amorphous SiO2 with 1.4 free OH per nm², etch step (*O)2Si(OH)2 + H2O(g) + H2O(g) → (*O)Si(OH)3 + *OH + H2O(g) (H2O breaking the Si-O back bond, with a second H2O as the proton's relay; once the site has reacted with 1 H2O), at the Si that starts bonded to O at 1.61, O at 1.63, O at 1.63 and O at 1.64 Å, whose 1.61 Å bond breaks, 1.45 nm² cell | r2SCAN+rVV10 (remark: one patch of a glass that a learned potential made; one site of one small amorphous model; the surface is metastable, as it has a lower form) | change in perpendicular dipole moment per cell from the starting surface to the end of the step (positive towards the vacuum, any evolved gas removed) -0.34 e Å